compound, space group, system, method, remark, total magnetic moment per atom [μB per atom]
MnRu2Ga, #166, -0.75% (10-10) biaxial strain, DFT-PBEsol, -, 0.00
C10H8Br2F2Sb2Ni, #2, lattice fixed to that of C10H8Br2F2Sb2Pt, DFT-HSE06, -, 0.08
Zn2GeVP4, #82, lattice fixed to that of Zn2GeSiP4, DFT-PBEsol, -, 0.12
Ag3Rh3Co6Al4, #8, -, vdW-DF2, -, 0.54
spinel Ni2GeO4, -, at a pressure of 5 GPa, TASK, -, 0.57
NaCoRhF6, P312, on the lattice of AgCoRhF6, PBEsol+U, -, 0.33
VSn3Se8, P-3m1, -2.25% biaxial strain in the (0001) plane, rev-vdW-DF2, -, 0.09
Ce2GeCl2, #164, at a pressure of 6 GPa, rev-vdW-DF2, -, 0.35
Ti2FeIr2CuGa2, P-4m2, "-1.5% biaxial strain in the (001) plane, other dimensions held", DFT-r2SCAN, -, 0.17
Zr2TiVS8, #164, at a pressure of 4 GPa, HSE06+D3(BJ), -, 0.09
BaCrPO6, #149, lattice fixed to that of BaMoPO6, DFT-r2SCAN, -, 0.11
Co3Ni5Si4, P3m1, -, DFT-PBEsol, doubtful, 0.01
PuGe3, #221, -, DFT-r2SCAN, not the ground state, 0.00
Sr2NiF6, #164, -, DFT-HSE06, -, 0.22
CaCoNiGe2, I-4m2, -3% biaxial strain in the (001) plane, DFT (LDA), -, 0.00
SrCoAlO6, #163, -, DFT-HSE06, -, 0.44
ZrMnRhGe, #216, lattice fixed to that of TiMnRhGe, DFT-PBEsol, -, 0.00
Rh8Fe, #139, at a pressure of 4 GPa, DFT-r2SCAN, -, 0.21
Hf2TiCrN4, #25, "+1.6% biaxial strain in (100), no Poisson relaxation", DFT-PBEsol, "doubtful: the k-mesh, or the interpolation on it, may be too coarse", 0.25
MoBr4, #12, "+1.6% [001] uniaxial strain, lateral dimensions fixed", optPBE-vdW, -, 0.19
ScTiMn2Cu8Ga4, #139, -, DFT-r2SCAN, -, 0.48
Mn2FePtPd2, #99, under uniaxial strain of +1.5% in the [110] direction, LDA (VWN), not the ground state, 2.01
grattarolaite (Fe3PO7), R3m, -, DFT-HSE06, not the ground state, 1.36
Ca2IrGaO6, #12, +0.75% (010) biaxial strain, DFT-PBEsol, -, 0.17